Simulation summary

## monoclinic CsLiPbBr4 (P21/m, #11)
r2SCAN+rVV10 results
energy above hull: 31 meV/atom
cohesive energy: 3.16 eV/atom
density: 4.83 g/cm³
formation energy with spin-orbit coupling: -1.487 eV/atom